Q: What does LDA give for HfSSe (P63mc, #186) ([1-100] axis strained uniaxially by +0.75%)?
A: The mean atomic volume is 22.5 Å3/atom.

Q: What does AM05 give for Nb5Mo4Fe (P4/mmm, #123) (remark: doubtful: it includes the strain energy of another functional's geometry)?
A: The enthalpy of formation is -0.10 eV per atom.

Q: What does PET-MAD-S 1.6 (machine-learned potential) give for SnSiAs2 (I-42d)?
A: The second-order elastic constant C11 is 97.35 GPa, the second-order elastic constant C12 is 71.06 GPa, the second-order elastic constant C13 is 32.52 GPa, the second-order elastic constant C33 is 42.16 GPa and the second-order elastic constant C44 is 15.83 GPa.

Task: estimate the HSE06 result for Al3N2As (I-4m2, #119) (ε_biax = +1.5% in the (001) plane).
Answer: calculated Eg (direct) 1.092 eV

Task: estimate the r2SCAN result for Sr3Zn4Si2 (C2/m, #12).
Answer: enthalpy of formation -0.40 eV per atom

Q: What does WC give for EuRh2 (Fd-3m) (-1.2% biaxial strain in the (001) plane)?
A: The net magnetic moment μ is 2.11 Bohr magnetons per atom.

Q: What does PET-OMAD-S+D3(BJ) (machine-learned potential) give for LaH2Cl (R-3m, #166)?
A: The lowest optical phonon frequency at Γ (imaginary shown as negative) is 57.06 cm^-1.

Task: estimate the PBEsol result for HfMnRhCu (P-42m, #111).
Answer: calculated VBM–CBM gap 0.00 eV